First-principles data

Calculations on cubic Fr2TlCuBr6 [Fm-3m] with r²SCAN+rVV10 yield a states at Fermi level with spin-orbit coupling of 0.28 per eV per atom.

With r²SCAN, we obtain for tetragonal CaHfRh2 [P4/mmm] a states at Fermi level with spin-orbit coupling of 0.36 per eV per atom and a cohesive energy with spin-orbit coupling of 5.43 eV/atom.

With r²SCAN, we obtain for tetragonal Zr2Ir [I4/mcm] a states at Fermi level with spin-orbit coupling of 1.00 per eV per atom and a cohesive energy with spin-orbit coupling of 6.59 eV/atom.

With r²SCAN, we obtain for monoclinic Pd8GeTe2 [C2/m] a states at Fermi level with spin-orbit coupling of 0.37 per eV per atom.

Calculations on orthorhombic Sr6PdAu2 [Pnnm] with r²SCAN yield a states at Fermi level with spin-orbit coupling of 0.39 per eV per atom.

With r²SCAN, we obtain for orthorhombic W5NiIr6 [Immm] a states at Fermi level with spin-orbit coupling of 0.55 per eV per atom and a cohesive energy with spin-orbit coupling of 6.97 eV/atom.

With r²SCAN, we obtain for cubic GdPt3 [Pm-3m] a states at Fermi level with spin-orbit coupling of 0.74 per eV per atom.

With r²SCAN, we obtain for cubic Sc11Os4 [Fm-3m] a states at Fermi level with spin-orbit coupling of 0.57 per eV per atom and a cohesive energy with spin-orbit coupling of 5.41 eV/atom.

With r²SCAN, we obtain for Pt3In2Sb [Cmcm] a states at Fermi level with spin-orbit coupling of 0.39 per eV per atom.

Calculations on HfTa4Fe5 [P4/mmm] with r²SCAN yield a states at Fermi level with spin-orbit coupling of 0.58 per eV per atom and a cohesive energy with spin-orbit coupling of 5.99 eV/atom.

With r²SCAN, we obtain for hexagonal Ti2SbN [P6_3/mmc] a states at Fermi level with spin-orbit coupling of 0.47 per eV per atom.

Calculations on monoclinic Ni8Pt2Sn [C2/m] with r²SCAN yield a states at Fermi level with spin-orbit coupling of 1.16 per eV per atom.